{"formula": "RuSiO6", "sg": "P21/c", "xc": "r2SCAN+rVV10", "volume [Å³ per atom]": 15.1}
{"formula": "YMo4Fe8", "sg": "I4/mmm", "xc": "r²SCAN", "formation energy [eV per atom]": 0.07}
{"formula": "diphosphorus pentoxide", "sg": "P21/m, monoclinic", "xc": "r2SCAN+rVV10", "formation energy [eV per atom]": -2.13, "experiment": "P4O10 (phase not stated): formation enthalpy -2984 kJ/mol (298 K)"}
{"formula": "MoMnGa8", "sg": "Pm-3m, cubic", "xc": "r²SCAN", "bulk modulus [GPa]": 98}
{"formula": "BaSrYTaO6", "sg": "R3", "xc": "r²SCAN", "electronic permittivity by r2SCAN": 4.16}
{"formula": "Ca2Ni7", "sg": "R-3m, rhombohedral", "xc": "r²SCAN", "bulk modulus [GPa]": 123}
{"formula": "ZrO2", "sg": "Pbcn", "case": "no spin", "xc": "r2SCAN+U", "formation energy [eV per atom]": -3.80, "experiment": "ZrO2 (monoclinic, P21/c): formation enthalpy -263.1 kcal/mol (298 K)"}
{"formula": "Pd3Te2", "sg": "R32, rhombohedral", "xc": "r2SCAN+rVV10", "magnetic moment [μB per atom]": 0.00}
{"formula": "(100)-oriented β-silicon carbide surface", "xc": "r²SCAN", "remark": "may be polar", "surface energy [J/m²]": 3.57, "experiment": "SiC (phase not stated): mean surface energy 2.8 J/m² (ceramic)"}
{"formula": "TaVRu2", "sg": "Fm-3m", "xc": "r²SCAN", "magnetic moment [μB per atom]": 0.00}
{"formula": "TaFeSn4", "sg": "P4/nbm, tetragonal", "xc": "r2SCAN with spin-orbit coupling, self-consistent", "self-consistent anisotropy constant K in r2SCAN [MJ/m³]": -2.70, "self-consistent anisotropy energy per magnetic atom in r2SCAN [meV]": -2.136}
{"formula": "Sc2Te2Se", "sg": "R-3m", "xc": "r2SCAN+rVV10", "magnetic moment [μB per atom]": 0.00}